First-principles data

Ru(TMM)(CO)₃/O₃ thermal ALD of Ru on Ru(101̄5) with an added H₂ step after each O₃ pulse, doses: 10 Pa for 2 s then 100 Pa for 10 s then 100 Pa for 10 s, with 5 s purges, tmm: trimethylenemethane; a mean-field microkinetic model on rev-vdW-DF2 (worse than guessing on published processes) (remark: this model missed its lab check; every site acts as a step edge in the model; the precursor already loosens a ligand as it lands; the model has no sink for the precursor's carbon, so any that stays limits growth; no sign that the precursor is stable; the precursor may go on decomposing, so the real window may end far lower; the film may be impure); top of the ALD temperature window over a 50 to 400 °C sweep 400 °C
Rh(111) surface under thermal ALD of Rh with [RhCl(CO)₂]2 and N₂H₄ supplied in turn, doses: 10 Pa for 2 s then 100 Pa for 10 s, with 5 s purges; a mean-field microkinetic model on optB88-vdW//rev-vdW-DF2 (worse than guessing on published processes) (remark: this model missed its lab check; the model has no sink for the precursor's carbon, so any that stays limits growth; no sign that the precursor is stable); top of the ALD temperature window over a 50 to 400 °C sweep 275 °C
Ir growth on Ir(111) by thermal ALD with alternating Ir(C2H4)2Cp and NH₃ pulses, doses: 10 Pa for 2 s then 100 Pa for 10 s, with 5 s purges; a mean-field microkinetic model on rev-vdW-DF2 (worse than guessing on published processes) (remark: this model missed its lab check; the model has no sink for the precursor's carbon, so any that stays limits growth; no sign that the precursor is stable; rests on which adsorbates are assumed to crowd each other; the precursor may go on decomposing, so the real window may end far lower; the film may be impure); top of the ALD temperature window over a 50 to 400 °C sweep 400 °C